Calculated properties

harmonic transition-state theory on RPBE//rev-vdW-DF2 predicts that the reaction Mo(CH2CHCH2)Cp(CO)2* → Mo(CH2CHCH2)Cp(CO)* + CO* on Mo(321) (remark: the barrier may be far too high, as the path may not begin at the reactant's lowest pose) has a log10 of the forward rate constant in s⁻¹ (200 °C) of 2.4, a log10 of the forward rate constant in s⁻¹ (300 °C) of 4.5, a log10 of the forward rate constant in s⁻¹ (400 °C) of 5.9, a log10 of the backward rate constant in s⁻¹ (300 °C, per site at unit coverages) of -6.2 and a log10 of the reaction probability per collision from the gas (300 °C) of 0.0.

harmonic transition-state theory on rev-vdW-DF2 predicts that the conversion of adsorbed CHC(CH)O and adsorbed oxygen into adsorbed CHC(C)O and adsorbed OH on Ru(10-15) (remark: this method missed its lab check on barriers) has a log10 of the forward rate constant in s⁻¹ (200 °C, per site at unit coverages) of -2.6, a log10 of the forward rate constant in s⁻¹ (300 °C, per site at unit coverages) of 0.1, a log10 of the forward rate constant in s⁻¹ (400 °C, per site at unit coverages) of 2.0 and a log10 of the backward rate constant in s⁻¹ (300 °C, per site at unit coverages) of 0.6.